Calculated properties

one-shot HSE06 on r2SCAN+rVV10 orbitals and geometries predicts that a Pca2_1 HfO2 (111) slab in vacuum (5 cation layers) (polar axis along c, 3 HCl adsorbed on each surface per 45 Å² cell) (remark: not checked against measurements; sensitive to the arrangement of H; the k-mesh can miss a band edge) has a bulk-based EA of the positively polarized surface of 2.04 eV and a χ (bulk CBM, P⁻ surface) of 3.73 eV.
r2SCAN+rVV10 predicts that a Pca2_1 ZrO2 (111) slab in vacuum (5 cation layers) (polar along c, each face carrying 1 × 2 F in place of 1 O per 46 Å²) (remark: not checked against measurements; it may have no barrier to the lower form; only metastable; the k-mesh can miss a band edge) has a bulk-based EA of the positively polarized surface of 3.12 eV and a χ (bulk CBM, P⁻ surface) of 4.38 eV.
HSE06 on r2SCAN+rVV10 geometries gives an unsupported 3-cation-layer Hf0.5Zr0.5O2 (111) slab cleaved from the monoclinic P21/c phase (Hf and Zr alternating from plane to plane, clean and uncapped) (remark: not checked against measurements; the k-mesh can miss a band edge) an EA (bulk band edge, mean of both faces) of 2.63 eV.